Computed values

formula	symmetry	functional	volume [Å³/atom]
Sc$_{2}$Zn$_{2}$Si	C2/m, no. 12	DFT (r2SCAN)	17.0